DFT results

Within DFT-HSE06, Ba1 Na2 O2 (P3̄m1) is found to have a calculated band gap of 4.2 eV.

Within DFT-HSE06, Ca1 Mg2 P2 (P3̄m1) is found to have a calculated smallest valence-to-conduction band separation at the same k-point of 3.19 eV, a ρ of 2.32 g/cm^3 and a signed distance to the hull of all other phases (positive above) of -108 meV per atom.